TiSn3S3Se5 [No. 156], uniaxially strained by -0.8% along [1-100] by HISS (remark: doubtful: the cells may differ in a second way, such as a distortion that only some of them made, so their differences needn't come from the stated change) → calculated direct gap E_g,dir 1.430 eV
NbWSbP [No. 44] by r2SCAN+D3(BJ)-ATM → formation energy per atom -0.27 eV atom⁻¹
MoPt3Zn2 [No. 123] by PET-OMat-S (machine-learned potential) → lowest optical phonon frequency at Γ (imaginary shown as negative) 50.41 cm^-1
K2HfH6 [P-62m] by DFT (PBEsol) → static relative permittivity 7.1
Mg2SeTe [No. 156], (0001)-plane biaxial strain: -0.5% by B1WC → calculated band gap E_g 2.60 eV
HfTi3Zn4 [No. 139] by r2SCAN meta-GGA → V/N 15.9 Å^3/atom
GeSi9 [No. 160] by r2SCAN meta-GGA → calculated direct gap E_g,dir 1.735 eV
Rb2CaThO4 [No. 10], +3.6% biaxial (010) strain at constant perpendicular cell length by r2SCAN meta-GGA → energy difference ΔE with respect to the unstrained lattice 22.12 meV/atom, average in-plane stress (tensile positive) 4.890 GPa